Simulation summary

| crystal | space group | system | theory | remark | formation energy per atom [eV per atom] | expt. |
|---|---|---|---|---|---|---|
| rhombohedral Y2InGaO6 | R3 | - | MACE-MPA-0 (machine-learned potential) | - | -2.70 | - |
| Ga3As2Sb | C222 | - | PET-OMat-S (machine-learned potential) | - | -0.25 | - |
| Sr3NbTi2O9 | P4/mmm | - | SevenNet-l3i5 (machine-learned potential) | - | -3.02 | - |
| tetragonal MnFePdNi | P4mm | - | PET-OMat-S (machine-learned potential) | - | -0.06 | - |
| Fe2TiO4 | Fd-3m | - | PBE | - | -1.81 | formation enthalpy = -1497.4 kJ/mol (ulvospinel, 298.15 K) |
| Ga2AlSb3 | P3m1 | - | rSCAN | doubtful: it includes the strain energy of another functional's geometry | -0.26 | - |
| InGa2PAs2 | P3m1 | - | PBE | - | -0.29 | - |
| tetragonal Fe3Co2Pd | P4/mmm | - | RPBE | doubtful: it includes the strain energy of another functional's geometry | -0.06 | - |
| hexagonal BaSrSn2S6 | P-6m2 | - | MACE-MPA-0 (machine-learned potential) | - | -0.97 | - |
| trigonal BeZnSe2 | P3m1 | - | LDA | doubtful: it includes the strain energy of another functional's geometry | -0.62 | - |
| orthorhombic HfZr3O8 | Cmmm | - | SevenNet-l3i5 (machine-learned potential) | - | -3.32 | - |
| hexagonal CuZn4As3 | P-6m2 | - | PBE | - | 0.13 | - |
| trigonal NaBiTeSe | P3m1 | P3m1-type order, 17% pairs of dissimilar atoms | PBE | - | -0.49 | - |
| orthorhombic Mn2InB2 | Cmmm | - | PBE | - | -0.16 | - |
| Pt7Au | Fm-3m | - | PET-OMat-S (machine-learned potential) | - | 0.02 | - |
| orthorhombic WNb2CN2 | Immm | - | PBE | - | -0.54 | - |